r2SCAN meta-GGA gives Na2PbNpO6 in P21/c an electric field gradient (EFG) V_zz at sodium nuclei of -0.69 ×10²¹ V/m², an EFG asymmetry parameter η at the Na site of 0.03, a magnitude of the Na quadrupole coupling constant of 1.74 MHz, a highest ν_NQR(Na) of 0.869 MHz, an electric field gradient (EFG) V_zz at lead nuclei of 5.03 ×10²¹ V/m² and an EFG asymmetry parameter η at the Pb site of 0.86.